When a surface Mo atom (bonded to 10 Mo, and to 2 Cl and Mo of the adsorbate; 0.3 Å above the adsorbate-free surface's top heavy atom; one of 2 alike) beside reacted MoCl5 (split into ClMo (on Mo) and 4 × Cl (on Mo)) on bare Mo(110) slab (surface coverage 0.89 nm⁻²) is calculated with r²SCAN ΔSCF on r²SCAN+rVV10 geometries (remark: its lab check passed, but had no case like this; other products may be lower), the core-level Mo 3d5/2 binding energy (from the Fermi level, calibrated to one measured line) is 227.88 eV, the core-level Mo 3d5/2 binding-energy shift (relative to the substrate's own line) is -0.01 eV, the initial-state part of the Mo 3d5/2 shift (relative to the substrate's own line) is 0.18 eV and the final-state (screening) part of the Mo 3d5/2 shift (relative to the substrate's own line) is -0.19 eV.